{"compound": "In3AsSe3", "space_group": "Pmm2", "method": "r2SCAN+rVV10", "bulk modulus [GPa]": 33}